Calculated properties

Zr-doped polar orthorhombic (Pca2_1) HfO₂ with Zr on 75% of cation sites, the dopants filling adjacent cation planes normal to the polar phase's c axis in turn, no applied stress or strain, modeled with a Zr₂₄Hf₈O₆₄ cell
functional: DFT (LDA)
remark: not checked against measurements
bulk modulus (Voigt–Reuss–Hill average): 229 GPa
arithmetic mean of the Voigt and Reuss shear moduli: 113 GPa

Ir(111) slab with a p(2×2) array of O adatoms in threefold fcc positions (¼ monolayer), N atom (bonded to 2 C and Si) of intact adsorbed SiMe3(NMe2), coverage = 0.98/nm2
functional: r2SCAN on r2SCAN+rVV10 geometries
remark: at best metastable, as a reacted form is lower
N Bader charge (ground state): -1.52 e
Bader charge on N in the core-hole state, including the charge of the hole: -1.35 e
adsorbate's uptake of Bader electrons in response to core ionisation (overstates the charge transfer): 0.51

gas-phase dissociative ionization e⁻ + Zr(SMe)4 → Zr(SMe)3 + SMe⁺ + 2 e⁻
functional: ωB97M-V//ωB97X-D3(BJ)
remark: not checked against measurements
thermochemical reaction threshold ΔE(0 K): 12.83 eV

hydrogenated amorphous SiCN with 39 atomic percent hydrogen (simulated as Si₃₆N₂₂C₂₈H₅₄), reaction Si-N + H2S → Si-SH + H-N of one molecule with one Si-N bond, minimum over the sampled bonds of this type
functional: r2SCAN+rVV10
remark: barely checked against measurements; the glass is a bond-switching model; probably about 0.2 eV too low, to judge by coupled cluster on molecules; not counting bonds whose product is barely a minimum; the attacked bond doesn't fully break; a higher saddle may lie on the way
saddle-point energy (isolated molecule + pristine glass taken as zero): 0.13 eV

N₂O on amorphous Al₂O₃ with 7.2 OH/nm², coverage 0.90 × 10¹⁴ cm⁻², molecular state
functional: HSE06-D3//r2SCAN+rVV10
remark: not checked against measurements; one small patch, and a learned potential made the glass; the surface is metastable, as it has a lower form
ΔE_ads (negative means binding): -0.42 eV

lone iridium atom on a free-standing one-layer GaSe membrane with one missing Se atom in the top face
functional: HSE06+rVV10 on r2SCAN+rVV10 geometries
remark: not checked against measurements; assumes that the spin changes freely; leaving the opening costs more
ΔE‡ for passage through the sheet from the most stable site: 5.98 eV

CH₂CHCH₂O* → CH₂CHCH₂* + O* on Co(0001)
functional: harmonic transition-state theory on rev-vdW-DF2
remark: this method missed its lab check on barriers
log₁₀ of the forward rate constant kf (s⁻¹) at 200 °C: 8.6
log₁₀ of the forward rate constant kf (s⁻¹) at 300 °C: 9.5
log₁₀ of the forward rate constant kf (s⁻¹) at 400 °C: 10.0
base-10 logarithm of the per-site reverse rate constant in s⁻¹ at 300 °C and unit coverages: 1.5

TiO₂:Be,Ta (rutile, 1 Be_Ti + 2 Ta_Ti in 8 f.u.), lowest-energy configuration found, relaxed to zero stress, space group Cm, parent rutile axes with a ≤ b
functional: DFT (LDA)
remark: not checked against measurements; the rutile cell is partly reconstructed
cell length a: 4.574 Å
lattice parameter b: 4.697 Å
cell length c: 2.914 Å
volume per f.u.: 31.30 Å3

native oxide of tungsten, modeled as amorphous WO₃ with 4.1 OH per nm², reaction O-[C3H9Si]* + HfCl4 → O-HfCl3* + [C3H9Si]Cl at a full inhibitor layer of (dimethylamino)trimethylsilane (bound by SiMe3(NMe2) + H* → SiC3H9* + C2H7N; 2.7 per nm²), less one molecule per cell,, cell footprint 1.46 nm²
functional: HSE06-D3(BJ)//r2SCAN+rVV10
remark: not checked against measurements; one patch of a glass that a learned potential made
TS energy relative to separated reactants: 1.00 eV
transition-state energy relative to the adsorbed state: 2.29 eV
final-state energy with products adsorbed, relative to reactants at infinite separation: -0.83 eV
net reaction energy with reactants and products at infinite separation: -0.19 eV

amorphous SiO₂ with 4.1 OH/nm², reaction O-H* + Hf(NMe2)4 → O-Hf(NMe2)3* + HNMe2 (Hf(NMe2)4 = tetrakis(dimethylamido)hafnium) at a full inhibitor layer of 2,2,6,6-tetramethyl-3,5-heptanedione (enol) (bound by Hthd + OH* → C11H19O2* + H2O; 1.4 per nm²), less one molecule per cell,, cell footprint 1.45 nm²
functional: r2SCAN+rVV10
remark: not checked against measurements; from a constrained structure, not a true saddle; one patch of a glass that a learned potential made; the slab has a lower form
TS energy relative to separated reactants: -1.04 eV
transition-state energy relative to the adsorbed state: 0.15 eV

splitting of surface-bound HI into adsorbed hydrogen and iodine atoms on Mo(110)
functional: r2SCAN+rVV10//rev-vdW-DF2
remark: not checked against measurements
ΔrE for separately adsorbed species: -2.66 eV

the aqueous oxidation of the Ge-Si bond of Ge(OSiH3)(SiH3)2-SiH3 (a cluster model of SiGe under its native oxide) by peracetic acid, 3 further explicit waters, etchant at 1 mol/L, an alternative to the lowest path found, one-step oxidation
functional: ωB97M-V/C-PCM//B3LYP-D4
remark: this method missed its lab check; ωB97M-V's barriers for Ge and SiGe are far above those from measured etch rates
activation free energy at 25 °C (largest rise from the reactants or any earlier minimum): 112.9 kJ mol⁻¹

amorphous In-Zn oxide (In:Zn = 1:1), In atom (bonded to 6 O; 2.88 Å from the defect) at interstitial H (charge +1; as a hydroxyl; nearest metals Zn at 2.3 Å, Zn at 2.5 Å, In at 2.6 Å, Zn at 2.9 Å and In at 2.9 Å)
functional: HSE06 on r2SCAN geometries
remark: such values missed their lab check, which had only other elements; a learned potential made the glass
C_Q(¹¹⁵In): -210 MHz

the aqueous cleavage of the Si-Si bond of Si(OH)3-SiH3 (a cluster model of silicon) by HF2⁻ with NH4⁺, 3 further explicit waters, etchant at 1 mol/L, its parts already together, associative path
functional: ωB97M-V/C-PCM//B3LYP-D4
remark: this method missed its lab check
Gibbs free energy of the reactant complex relative to the separated reactants at 25 °C: 11.0 kJ mol⁻¹
Gibbs energy of activation Δ‡G for TS1 measured from the isolated reactants (formation of the Si-F bond, 25 °C): 47.9 kJ mol⁻¹
ΔG(INT1, adduct) at 25 °C relative to separated reactants: 26.1 kJ mol⁻¹
G(TS2) − G(separated reactants) for the Si–Si bond-breaking step at 25 °C: 60.5 kJ mol⁻¹
free energy of intermediate 2, with the bond cleaved and a new group on the centre, relative to the isolated reactants at 25 °C: 47.3 kJ mol⁻¹
ΔG(25 °C) for separated reactants → TS3 (H transfer accompanying Si–F formation): 83.0 kJ mol⁻¹

a-CaMgSi₂O₆, reaction Mg-O + H2O → Mg-OH + H-O of one molecule with one Mg-O bond, minimum over the sampled bonds of this type
functional: PBE0-D3(BJ) on r2SCAN+rVV10 geometries
remark: barely checked against measurements; a learned potential made the glass; probably about 0.2 eV too low, to judge by coupled cluster on molecules; the search is unsure in glasses with a metal; the molecule may have easier ways to react; the attacked bond doesn't fully break; includes a lasting rearrangement of the glass
saddle-point energy (isolated molecule + pristine glass taken as zero): -0.83 eV

cubic ruthenium aluminide (No. 221), F bound to the Ru vacancy, F with 2 Al and 2 Ru neighbors, incl. vacancy formation, μ_F from HF with H₂ released, μ_Ru from pure Ru
functional: PBEsol on rescaled r2SCAN geometries
remark: not checked against measurements
solution energy without ZPE correction: 2.65 eV
solution energy including r2SCAN zero-point energy: 2.58 eV

the gas-phase dissociative electron attachment e⁻ + i-C4H10 → tBu + H⁻, parent molecule: isobutane
functional: B2GP-PLYP-D3(BJ)//ωB97X-D3(BJ)
remark: not checked against measurements
thermochemical reaction threshold ΔE(0 K): 3.47 eV

amorphous HfO₂ with 6.7 OH/nm², reaction O-H* + HfCpCl3 → O-HfCl3* + CpH (HfCpCl3 = trichloro(cyclopentadienyl)hafnium) at a full inhibitor layer of bis(dimethylamino)dimethylsilane (bound by SiMe2(NMe2)2 + H* → SiC4H12N* + C2H7N; 1.7 per nm²), less one molecule per cell,, cell footprint 1.19 nm²
functional: optB88-vdW//r2SCAN+rVV10
remark: not checked against measurements; includes a rearrangement of the surface; one patch of a glass that a learned potential made; other bonds change too
final-state energy with products adsorbed, relative to reactants at infinite separation: -1.66 eV

gas-phase ion-pair formation e⁻ + SnMe(NMe2)3 → Sn(NMe2)3⁺ + CH3⁻ + e⁻
functional: PBE0-D3(BJ)//ωB97X-D3(BJ)
remark: not checked against measurements
thermochemical reaction threshold ΔE(0 K): 8.93 eV

gaseous Rh(N2), name: (dinitrogen)rhodium
functional: ωB97X-D3(BJ)
r(Rh-N) (center to ligand): 1.926 Å

C49-TiSi₂(021) slab (bulk axes a < c < b) with a layer of C adatoms on its Si-terminated surface, 1.36 nm² of surface per periodic cell
functional: rev-vdW-DF2
remark: the surface itself rearranges; lies above a mixture of thinner and denser layers in rev-vdW-DF2
surface work function at 8.1 adsorbates/nm²: 4.61 eV
adsorbate Bader charge, averaged over the adlayer, at 8.1 adsorbates/nm²: -2.21 e

orthorhombic Hf₀.₅Zr₀.₅O₂ film between (001)-oriented tungsten electrodes, with 6.0 extra oxygen atoms per square nanometer, Zr atom (bonded to 8 O at 2.03 to 2.67 Å; 5.4 Å into the orthorhombic Hf0.5Zr0.5O2 from the electrode's outer plane that the polarization points away from) in a stack
functional: DFT (r2SCAN)
remark: one small model of the interface; the stack has a lower, rebuilt form
Zr Bader charge (ground state): 2.70 e

cubic magnesium oxide (No. 225), carbon replacing oxygen, charge +3, spin 1/2, about Cs symmetry, nucleus: Mg with 6 O at 1.99 to 2.15 Å and 1 C at 2.40 Å, 2.4 Å from the atom with the most spin
functional: PBEsol on HSE06 geometries
remark: this charge is never the stable one; the isotropic part lacks core polarization
²⁵Mg Fermi contact term a_iso: -1.93 MHz
dipolar hyperfine constant b(²⁵Mg) with A∥ = a + 2b: -0.26 MHz

hydroxylated monoclinic ZrO2(-111), with 4.5 bridging OH per nm², N atom (in C6H4N3; bonded to 2 N, and to Zr of the surface) of reacted benzotriazole (split into C6H4N3 (on Zr) and H (on O)), coverage 0.75 per nm²
functional: HSE06 ΔSCF on r2SCAN+rVV10 geometries
remark: its lab check passed, but had no case like this; other products may be lower
N 1s core-level binding energy (CLBE, from the surface's pre-adsorption vacuum level, aligned to one measured peak): 405.16 eV